When Cs4HfZrIBr11 (Cm, No. 8) is calculated with PET-OMat-S+D3(BJ) (machine-learned potential), the bulk modulus B0 is 11 GPa.
When zinc(II) selenide (P4/nmm, No. 129) is calculated with MACE-MPA-0+D3(BJ) (machine-learned potential), the bulk modulus B0 is 27 GPa. Measurements on ZnSe (zincblende, F-43m) find a bulk modulus of 62 GPa (ultrasonic).
When CuInSTe (I212121) is calculated with PET-OMat-S+D3(BJ) (machine-learned potential), the bulk modulus B0 is 59 GPa.
When PbCdSnTe2Se (Cm) is calculated with PET-OMat-S (machine-learned potential), the bulk modulus B0 is 24 GPa.
When CdHgSTe (R3m, No. 160) is calculated with Stillinger-Weber (force field), the bulk modulus B0 is 51 GPa.
We ran PET-OMAD-S+D3(BJ) (machine-learned potential) on ordered WS1.2Se0.8 (Cm, No. 8) and found that its bulk modulus B0 is 75 GPa.
We ran GFN1-xTB (tight binding) on Al3As2P (Cmc21, No. 36) and found that its bulk modulus B0 is 68 GPa.
When ordered K0.25Na0.75 (Fm-3m, No. 225) is calculated with DFT (PBE), the bulk modulus B0 is 7 GPa.